DFT results

Q: What does GGA-PBEsol give for BaNiSe2 (R-3m) (+1% biaxial strain in the (0001) plane)?
A: The magnetic moment is 0.00 Bohr magnetons per atom.

Q: What does PW91 give for ordered Ge0.75Si0.25 (R3m) (remark: without LO-TO splitting)?
A: The maximum zone-center phonon frequency (no LO-TO splitting) is 381 1/cm.